First-principles data

Compound & Space group & Case & Functional & Remark & Result \\
\hline
trigonal Ti$_{2}$NbCP$_{2}$ & P3m1, no. 156 & - & DFT-PBE & doubtful: it includes the strain energy of another functional's geometry & E$_{f}$ -0.9 eV/atom \\
rutile-type WO$_{2}$ & - & +0.8% (001) biaxial strain & PET-MAD-S 1.6 (machine-learned potential) & - & strain energy 2.954 meV atom⁻¹; ⟨σ$_{∥}$⟩ (tension positive) 5.341 GPa \\
Pr3ZnC & Pm-3m & - & DFT-PBE & - & E$_{f}$ -0.2 eV/atom \\
rhombohedral Hf$_{2}$Sn$_{3}$O$_{10}$ & R$\bar{3}$m, no. 166 & - & DFT-PBE & - & calculated band gap 1.1 eV \\
Sr2HfZrO6 & P4/mbm & -1.2% biaxial strain in the (001) plane & DFT-PBE & - & length of lattice vector a 5.727 Å; lattice parameter c 8.419 Å; ρ 6.506 g/cm³; mean nearest-neighbor separation 2.188 Å; smallest first-neighbour distance of hafnium 2.073 Å; largest Hf–ligand distance in the first coordination shell 2.092 Å \\
ZrSSe & - & atomically thin sheet, constrained to the PtSSe lattice & DFT-PBE & - & EA 5.2 eV \\
monoclinic CoIrPt$_{2}$CuAl$_{5}$ & Pm, no. 6 & - & DFT-PBE & - & magnetic moment 0.0 μB/atom \\
hexagonal ScInO$_{3}$ & P6$_{3}$/mmc, no. 194 & - & DFT-PBE & - & calculated E$_{g}$ (direct) 2.196 eV \\